Within B3LYP, CaPbZn2O2S2 (space group P3m1) (at the lattice parameters of SrPbZn2O2S2) is found to have a calculated E_g^dir of 3.624 eV.
Within HSE06, AgIn2F7 (space group R-3m) is found to have a calculated E_g^dir of 2.612 eV.
Within LAK, AlB4N5 (space group I-4m2) (-1% biaxial strain in the (100) plane) is found to have a calculated E_g^dir of 4.600 eV.
InAl5As5Sb (space group Cm) (+1.6% uniaxial strain along [010], other dimensions held) was studied in B1WC, where its calculated E_g^dir equals 1.710 eV.
CsKMg2BiSb (space group Aem2) was studied in HSE06, where its calculated E_g^dir equals 1.315 eV.
C5BCl2MnO5 (space group Fdd2) (pressure: 3 GPa) was studied in optB88-vdW, where its calculated E_g^dir equals 3.538 eV.
In experiments on unstrained La2Sn2O7 (cubic, Fd-3m), the optical gap is 3.93 eV (hydrothermal powder, 13 nm crystallites, from absorption edge, UV-vis diffuse reflectance). Within PBE0, pyrochlore La2Sn2O7 (+1.5% shear, axes [001] and [110]) is found to have a calculated E_g^dir of 5.193 eV.
Within HSE06, ZnCdTe2 (space group P-4m2) is found to have a calculated E_g^dir of 1.761 eV.
Within r2SCAN+rVV10, Ba2Ti2SnO8 (space group C2/m) is found to have a calculated E_g^dir of 3.171 eV.
Within OFR2, InAl2Ga2Sb3As2 (space group Cm) (remark: doubtful: the gap is so narrow that the bands may be crossed or inverted) is found to have a calculated E_g^dir of 0.174 eV.
Within r2SCAN, Ga3BP4 (space group I-42m) is found to have a calculated E_g^dir of 1.535 eV.
Within HISS+SOC, Sr3Bi2O4Te2 (space group R-3m) is found to have a calculated E_g^dir of 0.847 eV.
C10H6Cl2N2O4 (space group P-1) (+2% (001) biaxial strain, out-of-plane dimension fixed) was studied in r2SCAN+D3(BJ), where its calculated E_g^dir equals 1.609 eV.
Within LDA, Mg2RuH6 (space group Fm-3m) is found to have a calculated E_g^dir of 2.979 eV.
Within LDA, SrBi2SnO6 (space group R3) (-2.4% (10-10) biaxial strain, out-of-plane dimension fixed) is found to have a calculated E_g^dir of 2.966 eV.
Within HSE06+D3(BJ), SO3 (space group P21/c) (+4.5% shear strain between [001] and [010]) is found to have a calculated E_g^dir of 7.593 eV and a median energy of optical excitations of 13.16 eV.